Computed values

PET-OMat-S (machine-learned potential) predicts that SnCu₄Ni [F4̄3m] (in the unit cell of AuCu₄Sn) (remark: without LO-TO splitting) has a highest phonon wavenumber at q = 0 (without LO–TO splitting) of 298 cm⁻¹.
MS0 predicts that Zr3O [R-3c] has a heat of formation of -1.48 eV atom⁻¹.
hybrid DFT (HSE06) predicts that CuAcF₆ [C2/m] has a highest spin moment of any atom of 1.308 Bohr magnetons.
PBEsol+D3(BJ) predicts that ordered Mg₀.₅Cd₀.₂₅Zn₀.₂₅Se₀.₅S₀.₅ [Cm] (remark: doubtful: it includes the strain energy of another functional's geometry) has a formation energy referenced to the Cm phases of Mg₂CdZnSe₄ and Mg₂CdZnS₄ of 2.050 meV atom⁻¹.
DFT (LDA) gives Al₂NP [P3m1] (under 7.5 GPa) an atomic volume of 13.9 A^3/atom.
DFT-PBEsol gives ordered KSnP₀.₅Sb₀.₅ [P3m1] (in the unit cell of Rb₂Sn₂PSb) (remark: doubtful: the gap is so narrow that the bands may be crossed or inverted) a calculated band-gap energy of 0.10 eV.
BLYP predicts that Zn₃BeTe₃S [Cm] (remark: doubtful: it includes the strain energy of another functional's geometry) has a heat of formation of -0.57 eV atom⁻¹.
PBEsol+D3(BJ) gives Mg₂SrS₃ [P3̄m1] a hole effective mass mh* harmonically averaged over directions of 0.460 m_0.
DFT-PBEsol gives Cu₃RhHf₂ [P4mm] (under 8 GPa) a lowest zone-center optical phonon frequency (negative if imaginary) of 83.69 cm⁻¹.
DFT-PBEsol predicts that Al₃Ni₂Rh [P4/mmm] (remark: without LO-TO splitting) has a highest phonon wavenumber at q = 0 (without LO–TO splitting) of 377 cm⁻¹.
hybrid DFT (HSE06) predicts that CaMnRhP2 [I-4m2] (+0.5% uniaxial strain along [100]) has a lowest zone-center optical phonon frequency (negative if imaginary) of 180.3 cm⁻¹.
optB86b-vdW gives TaNbF8 [Cmmm] an atomic volume of 13.4 A^3/atom.
DFT (r2SCAN) gives InCrCu₂O₄ [C2/m] (remark: not the ground state) a VRH shear modulus G of 48.96 GPa, a Hill-averaged Young's modulus of 132.9 GPa, a highest zone-center phonon frequency of the computed cell of 731.8 cm⁻¹, a highest spin moment of any atom of 2.644 Bohr magnetons, a ν_VRH of 0.357 and a longitudinal sound speed in the polycrystalline material of 6.036 km/s.
hybrid DFT (HSE06) gives SnAlKO₄ [I4̄] a calculated band-gap energy of 4.80 eV.
GAM predicts that Pd₂YGe₂ [I4/mmm] (+1% uniaxial strain parallel to [100]) has a density of electronic states g(E) within roughly 0.2 eV on either side of the Fermi level of 0.559 states/eV per atom, an E_strained − E_unstrained of 0.446 meV atom⁻¹ and an axial stress under uniaxial loading (tensile positive) of 0.763 GPa.
DFT (r2SCAN) predicts that MgFe₂Y₃ [P4/mmm] (remark: doubtful: it relaxed to a cell whose proportions differ from the given one's by over 8%) has a compression modulus of 51 GPa.